Calculated properties

wurtzite AlN (P63mc), Pd(Al) center, charge +1, spin 1, about C3v symmetry, nucleus: Al with 4 N at 1.88 to 1.98 Å, 4.82 Å from the atom with the most spin / DD-PBE0 on HSE06 geometries / ²⁷Al quadrupolar coupling constant: 7.24 MHz / Voronoi atomic spin population ρ: 0.001 electrons
α-Al2O3 (R-3c), Zr(Al)-Mg(Al) complex, charge -1, spin 1/2, about C1 symmetry, nucleus: Al with 6 O at 1.84 to 2.01 Å, 3.52 Å from the atom with the most spin / r2SCAN on HSE06 geometries / ²⁷Al quadrupolar coupling constant: -5.69 MHz / Voronoi atomic spin population ρ: 0.005 electrons